{"formula": "ferroelectric orthorhombic HfO2", "case": "(Al_Hf–V_O) defect complex, charge +2, spin 1/2, on the O site with 4 Hf at a mean 2.18 Å, about C1 symmetry, nucleus: O with 3 Hf at 2.05 to 2.25 Å, 2.62 Å from the atom with the most spin", "xc": "PBEsol on HSE06 geometries", "remark": "the electron may be partly the host's own", "isotropic ¹⁷O hyperfine constant A_iso [MHz]": -11.0, "anisotropic ¹⁷O hyperfine coupling constant b (A∥ = a + 2b) [MHz]": -13.7, "¹⁷O nuclear quadrupole coupling e²Qq/h [MHz]": 1.74, "∫(ρ↑ − ρ↓) dV over the atom's Voronoi cell [electrons]": 0.086}